HSE06 (relaxed in HSE06) gives a single H trapped at an O vacancy in amorphous In–Ga–O with an In:Ga cation ratio of 1:2 (remark: a learned potential made the glass; not checked against measurements; leaves out levels buried in the valence band; some of its traps are shallow in r2SCAN, and may ionise in a larger cell) a σ(occupied KS defect level) over sites, q = -1 of 0.25 eV.